[r2SCAN meta-GGA] Fe replacing In near the interface of an amorphous HfO2 layer on amorphous In2O3, within non-crystalline In2O3, 3.0 Å from interface no. 1 (remark: one site in one model; the glass itself may hold the carrier; includes a wider rearrangement of the stack; involves a charge at which the stack's own anions bond to each other): transition level above valence band of amorphous In2O3 (+3/+2) = 1.01 eV, transition level above valence band of amorphous In2O3 (+3/+1) = 0.77 eV, transition level above valence band of amorphous In2O3 (+2/0) = 0.87 eV